* CsTeSe3 (P21/c): G₀W₀@r²SCAN (with r²SCAN's spin-orbit coupling added) theoretical lowest direct G₀W₀ quasiparticle gap including SOC 1.68 eV, theoretical difference between the direct and fundamental band gaps (G0W0+SOC) 0.18 eV
* wurtzite ZnTe (P63mc): G₀W₀@r²SCAN (with r²SCAN's spin-orbit coupling added) theoretical lowest direct G₀W₀ quasiparticle gap including SOC 2.34 eV, theoretical difference between the direct and fundamental band gaps (G0W0+SOC) 0.00 eV
* wurtzite MgTe (P63mc): G₀W₀@r²SCAN (with r²SCAN's spin-orbit coupling added) theoretical lowest direct G₀W₀ quasiparticle gap including SOC 3.88 eV, theoretical difference between the direct and fundamental band gaps (G0W0+SOC) 0.00 eV
* ZnIn2PbP4 (I-42m): G₀W₀@r²SCAN (with r²SCAN's spin-orbit coupling added) theoretical lowest direct G₀W₀ quasiparticle gap including SOC 0.61 eV, theoretical difference between the direct and fundamental band gaps (G0W0+SOC) 0.00 eV